Simulation summary

- YbCu2Si2 in I4/mmm, (100) surface, 7.8 Å film: v2-sregTM work function Φ 4.24 eV
- W2Ru3Ni in P1: r2SCAN a-axis lattice constant 2.721 Å, unit-cell edge length b 4.679 Å, c-axis lattice parameter 7.125 Å, theoretical density 14.47 g/cc, average nearest-neighbor distance ⟨d_NN⟩ 2.623 Å, average bond length from Ni to its 12 closest atoms 2.695 Å
- Ti2VC3 in I4/mmm, No. 139: r2SCAN+rVV10 DOS near E_F (about ±0.4 eV) 0.344 states/eV per atom
- CoPt4Ni(110) surface in P4/mmm, No. 123, 3.8 Å thick: PBEsol magnetic moment 0.68 μB per atom
- Hg5S2Se2Te in I-4m2, No. 119: r2SCAN a-axis lattice constant 4.386 Å, c-axis lattice parameter 30.48 Å, theoretical density 7.661 g/cc, average nearest-neighbor distance ⟨d_NN⟩ 2.651 Å, minimum interatomic distance 2.592 Å
- Hf3ZrRh2 in P4/mmm, No. 123, neutral missing hafnium atom (13-fold site), 24-atom simulation cell: HSE06 DOS near E_F (about ±0.4 eV) 0.636 states/eV per atom
- ZrNi5Zn7 in C2: OFR2 DOS near E_F (about ±0.4 eV) 0.571 states/eV per atom
- Heusler ZrNi2Ga in Fm-3m, (110) surface, 10.7 Å film: r2SCAN+SOC work function Φ 3.89 eV
- Ba2PdCuP2(11-20) surface in P-6m2, No. 187, 8.3 Å thick: PBEsol surface energy σ 0.88 J/m^2
- Hf4C2AsS in P-6m2, No. 187, substitutional silicon on the arsenic site, 1-in-4 replacement: PBEsol DOS near E_F (about ±0.4 eV) 0.358 states/eV per atom
- LaPtAuGa2(110) surface in P4/nmm, No. 129, 8.7 Å thick: PBEsol computed E_gap 0.00 eV
- wurtzite-stannite copper zinc silicon selenide, substitutional germanium on the silicon site, 1-in-4 replacement: HSE06 computed widest DOS gap near the Fermi level E_F 1.458 eV, computed energy of the lowest unoccupied state relative to the highest occupied state 1.458 eV [measured: undoped Cu2ZnSiSe4 (wurtz-stannite, Pmn21): band gap 2.15 eV (indirect, E perpendicular to c, extrapolated to 0 K)]